ωB97M-V/SMD//B3LYP-D4 run on fourth transition state in the aqueous cleavage of the Hf-O bond of Hf(OH)2F-OHf(OH)3 (a cluster model of HfO2) by H2O2 (keeping its O-O bond), 3 further explicit waters, etchant at 1 mol/L, a path on which the metal first binds the new group; at this point: Hf-O forms and H transfer finished: Wiberg index of the scissile Hf–O bond to the leaving group = 0.27, IAO partial charge of the central Hf = 1.81 e, leaving O atom charge (IAO) = -0.68 e, Hf-O WBO (bond being formed) = 0.41
transition-state theory on rev-vdW-DF2//r2SCAN+rVV10 run on bare TiC(100), HfCl4 adsorbed, 1.21 nm² cell, gas at 10 Pa (remark: not checked against measurements) finished: log₁₀ of the equilibrium fractional surface coverage of the undissociated molecule at 250 °C, reactions excluded = 0.0